First-principles data

In2TaNbO8 [P2] / GW (G0W0 from PBE) / calculated band-gap energy 4.93 eV
trigonal MgZnO2 [P3m1], [11-20] axis strained uniaxially by +1.5% / r2SCAN meta-GGA / E(ε) − E(0) 1.087 meV atom⁻¹ / σ_uniaxial (tensile > 0) 1.954 GPa